First-principles data

| crystal | symmetry | system | method | remark | result |
|---|---|---|---|---|---|
| a-InGaZnO4 (low density, 5.24 g/cc) | - | O atom (bonded to 1 Ga and 3 Zn; 3.20 Å from the defect) at an O vacancy holding one H (charge -1; as H on metal; the missing O was bonded to 1 In and 2 Zn; nearest metals In at 1.7 Å, Zn at 1.8 Å, Zn at 1.9 Å, Zn at 2.5 Å and Zn at 3.2 Å) | r2SCAN meta-GGA | not checked against measurements; a learned potential made the glass; metals trap two of the electrons, and in HSE06 such forms are almost never as stable as charge +1; without the cell's charged background, about 0.2 eV higher per unit of positive charge; with the core hole its sign may differ | initial-state O 1s core-level binding energy shift relative to the O average in the defect-free film 0.07 eV; initial-state O 1s core-level binding energy shift relative to the same atom in the defect-free structure -0.17 eV |
| gaseous CF2 | - | name: difluorocarbene | B2GP-PLYP-D3(BJ)//ωB97X-D3(BJ) | - | first vertical ionization energy 12.11 eV; IE_ad 11.24 eV; adiabatic electron affinity EA_ad 0.24 eV |
| an intermediate of the gas-phase ligand exchange Ta(CH3)3Cl2 + BH3 → TaH(CH3)3Cl + BH2Cl | - | singlet, with both the old and the new bonds | ωB97M-V//ωB97X-D3(BJ) | not checked against measurements | ΔH_298 with respect to the isolated reactants -74.0 kJ/mol |
| hydroxylated monoclinic HfO2(001), with 7.6 bridging OH per nm², after replacing 5.7 OH per nm² by F | - | removal of one surface atom as HfF4(g), surface area of 1.05 nm² per cell | r²SCAN+rVV10 | not checked against measurements; an upper bound | lowest removal energy found among the sites, with any ligands supplied by the surface 6.40 eV |
| CH3OH adsorbed on Mo(110) precovered with 5.3 Br per nm² | - | 1.12 nm² cell | rev-vdW-DF2 | this method missed its lab check on clean surfaces; the layer rearranges into a higher form than its reference, and a lower one may exist | E_ads (negative if bound) -0.66 eV; shift in adsorption energy vs. the clean surface (positive if weaker) 0.18 eV |
| amorphous SiO2 with 4.1 OH/nm² | - | gain peak (mostly the O-H stretch of OH bonded to Si) in the infrared difference spectrum (after less before, reacting groups only, field normal to the surface, 20 cm-1 line width) of the step O-H* + (O)2HfCl2* → (O)3HfCl* + HCl (earlier: HfCl4 binds at O-H and loses Cl as HCl, then the grafted group loses Cl as HCl to another O-H), in-plane cell area of 1.5 nm² | r²SCAN+rVV10 | such values missed their lab check in r2SCAN+rVV10; one small patch, and a learned potential made the glass; the product may have lower forms | harmonic wavenumber 3852 cm⁻¹ |
| amorphous In-Zn oxide (In:Zn = 5:1) | - | O atom (neighbours Zn at 1.88 Å (which has 4 O), Zn at 1.90 Å (4 O), In at 2.04 Å (3 O); 3.71 Å from the defect) at an O vacancy (charge +1; the missing O was bonded to 1 In and 2 Zn; nearest metals In at 1.7 Å, Zn at 2.1 Å, Zn at 2.7 Å, In at 3.6 Å and In at 3.6 Å) | LAK on r²SCAN geometries | not checked against measurements; a learned potential made the glass; this form is never the stable one in HSE06 | ¹⁷O Fermi contact term -27.7 MHz; smallest-magnitude principal value of the ¹⁷O hyperfine tensor -16.8 MHz; ¹⁷O hyperfine tensor eigenvalue of second-largest magnitude -17.4 MHz; largest-magnitude principal component of the oxygen-17 hyperfine interaction -48.8 MHz |
| a Si dangling bond (backed by one Ge, one O and one Si) near the interface of HfO2/SiO2 on Si0.75Ge0.25(001) strained to Si | - | 0.6 Å into the Si0.75Ge0.25 from interface 1, the upper (001) face of Si0.75Ge0.25 against SiO2, total charge 0, reaction: Si-F + H2O → Si-OH + HF | HSE06 hybrid DFT | one path at one site in one model; more than one step, with one saddle converged; not checked against measurements | E_a,rev 1.37 eV |
| 4H-SiC | - | substitutional Na impurity at the Si site, 1×10²⁰ cm⁻³ neutral defects on silicon k sites in 4H, 3 unpaired spins each, averaged over crystal directions | PBEsol (partly with r²SCAN force constants) + T-matrix and Boltzmann transport | the same calculation in r2SCAN missed its lab check; leaves out scattering by the defect's spin or reorientation; the change in the bonds probably reaches beyond the atoms calculated; from a small supercell, whose images affect the defect strongly | LTC at 300 K with the defect modelled solely by its mass difference ΔM 414 W m-1 K-1; κ_L (300 K, defect IFC perturbation only) 163 W m-1 K-1 |
| gaseous TiCp(NH2) | - | name: amido(cyclopentadienyl)titanium | r²SCAN-D4//ωB97X-D3(BJ) | the singlet is spin-contaminated, so the true gap is probably about twice this | singlet–triplet electronic energy gap (E_S − E_T) 0.33 eV |
| (3-aminopropyl)triethoxysilane adsorbed on bare W(110) | - | coverage 0.67 per nm², intact | vdW-DF2 | - | length of the shortest adsorbate-to-surface N-W bond 2.44 Å |
| IrF adsorbed on the Ir (111) facet | - | - | r²SCAN+rVV10//rev-vdW-DF2 | the same calculation in rev-vdW-DF2 missed its lab check | formation energy E_f with respect to solid iridium and gaseous HF and H2 0.65 eV |
| α-Al2O3 | R-3c | N on O's site next to interstitial H, charge 0, C1 symmetry, local vibrational mode: the 3rd highest of 3, a bend or wag of H across its bond to N | PBEsol at r²SCAN's lattice | - | harmonic wavenumber 951 cm⁻¹ |
| non-crystalline In-Zn oxide of metal composition In:Zn = 1:1 | - | Zn atom (neighbours O at 1.82, 1.85 and 1.91 Å; nearest metal Zn at 2.94 Å; 3.29 Å from the defect) at an O vacancy (charge +2; the missing O was bonded to 3 In and 1 Zn; nearest metals Zn at 2.1 Å, In at 2.4 Å, In at 2.6 Å, In at 2.7 Å and Zn at 2.8 Å) | HSE06 on r²SCAN geometries | such values missed their lab check; a learned potential made the glass | QCC C_Q for Zn-67 56.1 MHz; η_Q 0.53 |
| gas-phase dissociative ionization e⁻ + SiF3(acac) → SiF2(acac)⁺ + F + 2 e⁻ | - | acac: acetylacetonato | ωB97M-V//ωB97X-D3(BJ) | not checked against measurements | thermodynamic energy threshold E_thr at 0 K 11.29 eV |
| non-polar orthorhombic (Pbcn) Hf0.5Zr0.5O2 with Sn on 6.25% of the cation sites | - | stress-free, one quasi-random Hf15Zr15Sn2O64 cell | DFT (PBEsol) | not checked against measurements | E − E_Pca2_1 62.2 meV per formula unit |